transition-state theory on HSE06-D3(BJ)//r2SCAN+rVV10 gives the reaction O-H* + Mo(cht)(CO)3 → O-Mo(CO)3(cht·H)* (Mo(cht)(CO)3 = tricarbonyl(cycloheptatriene)molybdenum) at a full inhibitor layer of (dimethylamino)trimethylsilane (bound by SiMe3(NMe2) + H* → SiC3H9* + C2H7N; 2.8 per nm²), less one molecule per cell, on amorphous SiO2 film surface with an areal OH density of 4.1/nm² (1.45 nm² cell, gas at 10 Pa) (remark: not checked against measurements; from a constrained structure, not a true saddle; one patch of a glass that a learned potential made; the product can fall back, so it assumes a further step that takes 1 s; the slab has a lower form; with estimated vibrations) a log10 of the site-normalised net rate (s⁻¹) at 150 °C, parallel reactions not considered of -14.3, a log10 of the site-normalised net rate (s⁻¹) at 250 °C, parallel reactions not considered of -14.2 and a log10 of the site-normalised net rate (s⁻¹) at 350 °C, parallel reactions not considered of -14.2.

transition-state theory on optB88-vdW//r2SCAN+rVV10 gives the reaction C4H11O3Si* + H* → Si(nBu)(OH)3 at a full inhibitor layer of butyltrihydroxysilane (bound by Si(nBu)(OH)3 + OH* → SiC4H11O3* + H2O; 3.6 per nm²) on amorphous Al2O3 film surface with an areal OH density of 7.2/nm² (1.11 nm² cell) (remark: r2SCAN+rVV10 missed its lab check on layers' densities and losses; one patch of a glass that a learned potential made; the slab has a lower form; with estimated vibrations) a log10 of the site-normalised net rate (s⁻¹) at 150 °C, parallel reactions not considered of -15.7, a log10 of the site-normalised net rate (s⁻¹) at 250 °C, parallel reactions not considered of -9.0, a log10 of the site-normalised net rate (s⁻¹) at 350 °C, parallel reactions not considered of -4.5 and a log10 of the site-normalised net rate (s⁻¹) at 450 °C, parallel reactions not considered of -1.3.

transition-state theory on r2SCAN+rVV10 predicts that the reaction MoOCl4 → MoOCl3* + Cl* at a full inhibitor layer of (dimethylamino)trimethylsilane (bound by SiMe3(NMe2) → SiC5H14N* + ½ H2; 2.0 per nm²), less one molecule per cell, on bare Mo(110) (1.54 nm² cell, gas at 10 Pa) (remark: not checked against measurements; an upper limit; with estimated vibrations) has a log10 of the site-normalised net rate (s⁻¹) at 250 °C, parallel reactions not considered of 4.2, a log10 of the site-normalised net rate (s⁻¹) at 400 °C, parallel reactions not considered of 4.1 and a log10 of the site-normalised net rate (s⁻¹) at 550 °C, parallel reactions not considered of 4.1.

transition-state theory on optB88-vdW//r2SCAN+rVV10 predicts that the reaction GeH4 → GeH3* + H* on Ge(100)-(2×1), with one H on each dimer atom (1.28 nm² cell, gas at 10 Pa) (remark: r2SCAN+rVV10 missed its lab check on sticking probabilities; with estimated vibrations) has a log10 of the site-normalised net rate (s⁻¹) at 150 °C, parallel reactions not considered of -14.0, a log10 of the site-normalised net rate (s⁻¹) at 250 °C, parallel reactions not considered of -10.8, a log10 of the site-normalised net rate (s⁻¹) at 350 °C, parallel reactions not considered of -8.8 and a log10 of the site-normalised net rate (s⁻¹) at 450 °C, parallel reactions not considered of -8.9.

transition-state theory on rev-vdW-DF2//r2SCAN+rVV10 gives the reaction NH2* + CF3C2H4SH → C3H4F3S* + NH3 on non-crystalline Si3N4 with 4.3 surface NH2 and 4.3 surface NH per square nanometer (1.16 nm² cell, gas at 10 Pa) (remark: this method missed its lab check on sticking probabilities; its edge-sharing tetrahedra may be unusually reactive; one patch of a glass that a learned potential made; the slab has a lower form) a log10 of the site-normalised net rate (s⁻¹) at 150 °C, parallel reactions not considered of -5.1, a log10 of the site-normalised net rate (s⁻¹) at 250 °C, parallel reactions not considered of -4.5, a log10 of the site-normalised net rate (s⁻¹) at 350 °C, parallel reactions not considered of -4.0 and a log10 of the site-normalised net rate (s⁻¹) at 450 °C, parallel reactions not considered of -3.7.

transition-state theory on rev-vdW-DF2//r2SCAN+rVV10 gives the reaction MoCl5 → MoCl4* + Cl* at a full inhibitor layer of trichloro(propyl)silane (bound by Si(nPr)Cl3 → SiC3H7Cl2* + Cl*; 1.7 per nm²), less one molecule per cell, on clean TiN(100) (1.78 nm² cell, gas at 10 Pa) (remark: not checked against measurements; an unconfirmed saddle; its electronic state is in doubt; the product can fall back, so it assumes a further step that takes 1 s; with estimated vibrations) a log10 of the site-normalised net rate (s⁻¹) at 250 °C, parallel reactions not considered of -0.3, a log10 of the site-normalised net rate (s⁻¹) at 400 °C, parallel reactions not considered of -0.1 and a log10 of the site-normalised net rate (s⁻¹) at 550 °C, parallel reactions not considered of 0.0.

transition-state theory on r2SCAN+rVV10 predicts that the reaction O-H* + HfCp(OMe)3 → O-Hf(OMe)3* + CpH (HfCp(OMe)3 = (cyclopentadienyl)trimethoxohafnium) on amorphous TiO2 film surface with an areal OH density of 4.1/nm² (1.46 nm² cell, gas at 10 Pa) (remark: this method missed its lab check on sticking probabilities; a higher saddle may lie on the way; one patch of a glass that a learned potential made; with estimated vibrations) has a log10 of the site-normalised net rate (s⁻¹) at 150 °C, parallel reactions not considered of 0.9, a log10 of the site-normalised net rate (s⁻¹) at 250 °C, parallel reactions not considered of 3.1, a log10 of the site-normalised net rate (s⁻¹) at 350 °C, parallel reactions not considered of 3.1 and a log10 of the site-normalised net rate (s⁻¹) at 450 °C, parallel reactions not considered of 1.7.

transition-state theory on ωB97M-V//r2SCAN+rVV10 predicts that the reaction O-[C4H12NSi]* + HfCl4 → O-HfCl3* + [C4H12NSi]Cl at a full inhibitor layer of bis(dimethylamino)dimethylsilane (bound by SiMe2(NMe2)2 + H* → SiC4H12N* + C2H7N; 3.1 per nm²) on amorphous Ta2O5 film surface with an areal OH density of 4.7/nm² (1.27 nm² cell, gas at 10 Pa) (remark: not checked against measurements; one patch of a glass that a learned potential made; the slab has a lower form; with estimated vibrations) has a log10 of the site-normalised net rate (s⁻¹) at 150 °C, parallel reactions not considered of -12.4, a log10 of the site-normalised net rate (s⁻¹) at 250 °C, parallel reactions not considered of -10.4 and a log10 of the site-normalised net rate (s⁻¹) at 350 °C, parallel reactions not considered of -9.0.

transition-state theory on r2SCAN+rVV10 predicts that the reaction [C2H3O2]* + Hf(NMe2)4 → NMe2* + [C2H3O2]Hf(NMe2)3* (Hf(NMe2)4 = tetrakis(dimethylamido)hafnium) at a full inhibitor layer of acetic acid (bound by AcOH → C2H3O2* + ½ H2; 7.6 per nm²), less one molecule per cell, on bare Ru(0001) slab (1.57 nm² cell, gas at 10 Pa) (remark: not checked against measurements; a product has no bond to the surface, and might desorb; with estimated vibrations) has a log10 of the site-normalised net rate (s⁻¹) at 150 °C, parallel reactions not considered of -21.2, a log10 of the site-normalised net rate (s⁻¹) at 250 °C, parallel reactions not considered of -18.4 and a log10 of the site-normalised net rate (s⁻¹) at 350 °C, parallel reactions not considered of -16.5.

transition-state theory on optB88-vdW//r2SCAN+rVV10 gives the reaction MoCl5 → MoCl4* + Cl* at a full inhibitor layer of trimethoxy(propyl)silane (bound by Si(nPr)(OMe)3 → SiC6H15O3* + ½ H2; 1.8 per nm²), less one molecule per cell, on bare Pt(111) slab (1.67 nm² cell, gas at 10 Pa) (remark: not checked against measurements; its electronic state is in doubt; the product can fall back, so it assumes a further step that takes 1 s; with estimated vibrations) a log10 of the site-normalised net rate (s⁻¹) at 250 °C, parallel reactions not considered of 0.5, a log10 of the site-normalised net rate (s⁻¹) at 400 °C, parallel reactions not considered of 0.6 and a log10 of the site-normalised net rate (s⁻¹) at 550 °C, parallel reactions not considered of 0.6.

transition-state theory on optB88-vdW//r2SCAN+rVV10 gives the reaction Ru(tmm)(CO)3 → RuC7H6O3* (in which its C bonds to the surface's O; Ru(tmm)(CO)3 = tricarbonyl(trimethylenemethane)ruthenium) on monoclinic ZrO2(-111), hydroxylated (4.5 bridging OH per nm²) (1.33 nm² cell, gas at 10 Pa) (remark: r2SCAN+rVV10 missed its lab check on sticking probabilities; the product can fall back, so it assumes a further step that takes 1 s; with estimated vibrations) a log10 of the site-normalised net rate (s⁻¹) at 150 °C, parallel reactions not considered of -8.7, a log10 of the site-normalised net rate (s⁻¹) at 250 °C, parallel reactions not considered of -9.8, a log10 of the site-normalised net rate (s⁻¹) at 350 °C, parallel reactions not considered of -10.5 and a log10 of the site-normalised net rate (s⁻¹) at 450 °C, parallel reactions not considered of -10.9.

transition-state theory on optB88-vdW//r2SCAN+rVV10 predicts that the reaction RuCp2 → C10H9Ru* + H* (by C-H scission; RuCp2 = bis(cyclopentadienyl)ruthenium) at a full inhibitor layer of 3-hexyne (bound by hexyne → C6H9* + ½ H2; 2.7 per nm²) on bare Cu(111) slab (1.48 nm² cell, gas at 10 Pa) (remark: not checked against measurements; an unconfirmed saddle; assumes that the H is carried off; the inhibitors move aside, over an unknown barrier; with estimated vibrations) has a log10 of the site-normalised net rate (s⁻¹) at 150 °C, parallel reactions not considered of -15.9, a log10 of the site-normalised net rate (s⁻¹) at 250 °C, parallel reactions not considered of -12.9 and a log10 of the site-normalised net rate (s⁻¹) at 350 °C, parallel reactions not considered of -10.7.

transition-state theory on rev-vdW-DF2//r2SCAN+rVV10 predicts that the reaction [C2H3O2]* + Hf(NMe2)4 → NMe2* + [C2H3O2]Hf(NMe2)3* (Hf(NMe2)4 = tetrakis(dimethylamido)hafnium) at a full inhibitor layer of acetic acid (bound by AcOH + OH* → C2H3O2* + H2O; 4.1 per nm²) on a-MoO3 with 4.1 OH/nm² (Mo native oxide model) (1.46 nm² cell, gas at 10 Pa) (remark: not checked against measurements; a lower path may exist; a structure isn't fully relaxed; from a constrained structure, not a true saddle; includes a rearrangement of the surface; one patch of a glass that a learned potential made; the product can fall back, so it assumes a further step that takes 1 s; the reference layer relaxed to a lower form; with estimated vibrations) has a log10 of the site-normalised net rate (s⁻¹) at 150 °C, parallel reactions not considered of -7.3, a log10 of the site-normalised net rate (s⁻¹) at 250 °C, parallel reactions not considered of -9.1 and a log10 of the site-normalised net rate (s⁻¹) at 350 °C, parallel reactions not considered of -10.3.

transition-state theory on optB88-vdW//r2SCAN+rVV10 gives the reaction SiMe2(NMe2)2 → SiMe2(NMe2)* + NMe2* (SiMe2(NMe2)2 = bis(dimethylamino)dimethylsilane) on bare W(110) slab (1.13 nm² cell, gas at 10 Pa) (remark: r2SCAN+rVV10 missed its lab check on sticking probabilities; crowded by its periodic images) a log10 of the site-normalised net rate (s⁻¹) at 150 °C, parallel reactions not considered of 4.3, a log10 of the site-normalised net rate (s⁻¹) at 250 °C, parallel reactions not considered of 4.3, a log10 of the site-normalised net rate (s⁻¹) at 350 °C, parallel reactions not considered of 4.2 and a log10 of the site-normalised net rate (s⁻¹) at 450 °C, parallel reactions not considered of 3.1.

transition-state theory on rev-vdW-DF2//r2SCAN+rVV10 gives the reaction HfCp2Me2 → Hf(C5H5)2Me* + Me* (opening one of the surface's Si-Si bonds; HfCp2Me2 = bis(cyclopentadienyl)dimethylhafnium) on Si(100)-(2×1), with one H on each dimer atom (1.18 nm² cell, gas at 10 Pa) (remark: this method missed its lab check on sticking probabilities; a lower path may exist; with estimated vibrations) a log10 of the site-normalised net rate (s⁻¹) at 150 °C, parallel reactions not considered of -21.5, a log10 of the site-normalised net rate (s⁻¹) at 250 °C, parallel reactions not considered of -17.8, a log10 of the site-normalised net rate (s⁻¹) at 350 °C, parallel reactions not considered of -15.3 and a log10 of the site-normalised net rate (s⁻¹) at 450 °C, parallel reactions not considered of -13.6.

transition-state theory on HSE06-D3(BJ)//r2SCAN+rVV10 predicts that the reaction [C4H9O3P]H* + Hf(OtBu)4 → [C4H9O3P]Hf(OtBu)3* + tBuOH (Hf(OtBu)4 = tetrakis(tert-butoxo)hafnium) at a full inhibitor layer of butylphosphonic acid (bound by BuPO3H2 + OH* → PC4H10O3* + H2O; 3.3 per nm²), less one molecule per cell, on amorphous HfO2 with 6.7 OH per nm² (1.19 nm² cell, gas at 10 Pa) (remark: not checked against measurements; crowded by its periodic images; one patch of a glass that a learned potential made; other bonds change too; with estimated vibrations) has a log10 of the site-normalised net rate (s⁻¹) at 150 °C, parallel reactions not considered of -1.3, a log10 of the site-normalised net rate (s⁻¹) at 250 °C, parallel reactions not considered of -2.2 and a log10 of the site-normalised net rate (s⁻¹) at 350 °C, parallel reactions not considered of -2.9.

transition-state theory on rev-vdW-DF2//r2SCAN+rVV10 gives the reaction [C2H5O]* + HfCl4 → Cl* + [C2H5O]HfCl3 at a full inhibitor layer of ethanol (bound by EtOH → C2H5O* + H*; 5.1 per nm²) on clean C54-TiSi2(001) (1.57 nm² cell, gas at 10 Pa) (remark: not checked against measurements; the slab has a lower form; with estimated vibrations) a log10 of the site-normalised net rate (s⁻¹) at 150 °C, parallel reactions not considered of -8.0, a log10 of the site-normalised net rate (s⁻¹) at 250 °C, parallel reactions not considered of -6.6 and a log10 of the site-normalised net rate (s⁻¹) at 350 °C, parallel reactions not considered of -5.6.

transition-state theory on optB88-vdW//r2SCAN+rVV10 gives the reaction O-H* + Ru(C6H6)(chd) → O-Ru(C6H6)(chd·H)* (Ru(C6H6)(chd) = (benzene)(1,3-cyclohexadiene)ruthenium) on Cu2O(100) model of the Cu native oxide, with 5.6 bridging OH sites per nm² (1.43 nm² cell, gas at 10 Pa) (remark: r2SCAN+rVV10 missed its lab check on sticking probabilities; a lower path may exist; the product can fall back, so it assumes a further step that takes 1 s; with estimated vibrations) a log10 of the site-normalised net rate (s⁻¹) at 150 °C, parallel reactions not considered of -11.1, a log10 of the site-normalised net rate (s⁻¹) at 250 °C, parallel reactions not considered of -11.5, a log10 of the site-normalised net rate (s⁻¹) at 350 °C, parallel reactions not considered of -11.8 and a log10 of the site-normalised net rate (s⁻¹) at 450 °C, parallel reactions not considered of -12.0.